Simulation summary

## MgPtO$_{3}$ (R-3, rhombohedral)
r²SCAN results
ρ: 8.25 g/cm^3
signed distance to the hull of all other phases (positive above): 18 meV per atom
cohesive energy per atom: 4.76 eV/atom

## Li$_{2}$MgPd$_{2}$ (R-3m, rhombohedral)
rev-vdW-DF2 results
ρ: 5.56 g/cm^3
signed distance to the hull of all other phases (positive above): 41 meV per atom
total DOS at the Fermi energy: 0.29 per eV per atom

## Ba$_{3}$SrGa$_{3}$Al$_{3}$O$_{12}$Te (P1, triclinic)
r²SCAN results
ρ: 4.07 g/cm^3
signed distance to the hull of all other phases (positive above): 22 meV per atom
cohesive energy per atom: 5.57 eV/atom

## scheelite-type sodium bismuth double tungstate (I-4, tetragonal)
r²SCAN results
ρ: 7.61 g/cm^3
signed distance to the hull of all other phases (positive above): -11 meV per atom
cohesive energy per atom: 5.66 eV/atom

## RbBa2GaSe4 (Pnma)
r²SCAN results
ρ: 4.83 g/cm^3
cohesive energy per atom: 3.94 eV/atom

## W$_{2}$Tc$_{5}$Ge$_{2}$ (Cmcm, orthorhombic)
r²SCAN results
ρ: 12.79 g/cm^3
signed distance to the hull of all other phases (positive above): 27 meV per atom
cohesive energy per atom: 6.17 eV/atom
total DOS at the Fermi energy: 0.53 per eV per atom

## Cs$_{3}$KSnO$_{4}$ (P2$_{1}$/c, monoclinic)
r²SCAN results
ρ: 4.69 g/cm^3
signed distance to the hull of all other phases (positive above): -9 meV per atom
cohesive energy per atom: 3.59 eV/atom

## indium monophosphide
r²SCAN results
ρ: 4.70 g/cm^3
cohesive energy per atom: 3.27 eV/atom
lab value: density 4.79 g/cm³ (300 K), cohesive energy 159 kcal/mol (zincblende)

## Th$_{4}$As$_{5}$S$_{3}$ (P4mm, tetragonal)
r2SCAN+rVV10 results
ρ: 8.50 g/cm^3
signed distance to the hull of all other phases (positive above): 5 meV per atom
cohesive energy per atom: 5.83 eV/atom
total DOS at the Fermi energy: 0.23 per eV per atom

## VW$_{2}$Se$_{2}$S$_{2}$ (P-1, triclinic)
r2SCAN+rVV10 results
ρ: 8.72 g/cm^3
signed distance to the hull of all other phases (positive above): 168 meV per atom
cohesive energy per atom: 5.43 eV/atom

## BaSnF6 (R-3)
r²SCAN results
ρ: 5.26 g/cm^3
signed distance to the hull of all other phases (positive above): -105 meV per atom
cohesive energy per atom: 4.69 eV/atom

## Nd2BiO2 (Cmce)
r2SCAN+rVV10 results
ρ: 7.89 g/cm^3
signed distance to the hull of all other phases (positive above): -92 meV per atom

## Mg2AgB3 (P-3m1)
r²SCAN results
ρ: 4.46 g/cm^3
signed distance to the hull of all other phases (positive above): 38 meV per atom
cohesive energy per atom: 4.29 eV/atom
total DOS at the Fermi energy: 0.20 per eV per atom

## ZrHI$_{3}$ (Ima2, orthorhombic)
rev-vdW-DF2 results
ρ: 4.73 g/cm^3
signed distance to the hull of all other phases (positive above): 12 meV per atom

## RuBeSi (Fdd2)
r²SCAN results
ρ: 6.87 g/cm^3
signed distance to the hull of all other phases (positive above): -116 meV per atom
cohesive energy per atom: 5.57 eV/atom

## Ag$_{2}$SnCl$_{6}$ (P-31m, trigonal)
r2SCAN+rVV10 results
ρ: 4.27 g/cm^3
signed distance to the hull of all other phases (positive above): 23 meV per atom
cohesive energy per atom: 2.92 eV/atom

## PoTe$_{2}$ (P-3m1, trigonal)
r2SCAN+rVV10 results
ρ: 7.26 g/cm^3
cohesive energy per atom: 2.50 eV/atom

## YHf$_{3}$O$_{3}$N$_{3}$ (R-3, rhombohedral)
r²SCAN results
ρ: 8.94 g/cm^3
signed distance to the hull of all other phases (positive above): 65 meV per atom
cohesive energy per atom: 7.37 eV/atom

## MoB2Te4 (P-6m2)
r2SCAN+rVV10 results
ρ: 6.52 g/cm^3
signed distance to the hull of all other phases (positive above): 158 meV per atom
cohesive energy per atom: 4.13 eV/atom

## NaCa$_{3}$B$_{8}$C$_{12}$ (Pmm2, orthorhombic)
r²SCAN results
ρ: 2.27 g/cm^3
signed distance to the hull of all other phases (positive above): 76 meV per atom
cohesive energy per atom: 6.43 eV/atom
total DOS at the Fermi energy: 0.14 per eV per atom

## CaAg2 (Imma)
GGA-PBEsol results
ρ: 6.35 g/cm^3
signed distance to the hull of all other phases (positive above): -13 meV per atom
total DOS at the Fermi energy: 0.37 per eV per atom

## WTe (P6$_{3}$/m, hexagonal)
r2SCAN+rVV10 results
ρ: 9.48 g/cm^3
signed distance to the hull of all other phases (positive above): 55 meV per atom
cohesive energy per atom: 5.48 eV/atom
total DOS at the Fermi energy: 0.55 per eV per atom

## CdIr3O8 (Cmmm)
r²SCAN results
ρ: 10.03 g/cm^3
signed distance to the hull of all other phases (positive above): 63 meV per atom
cohesive energy per atom: 4.66 eV/atom
total DOS at the Fermi energy: 0.46 per eV per atom

## KSn$_{2}$SbSe$_{6}$ (P-31m, trigonal)
r²SCAN results
ρ: 4.47 g/cm^3
signed distance to the hull of all other phases (positive above): 7 meV per atom
cohesive energy per atom: 3.09 eV/atom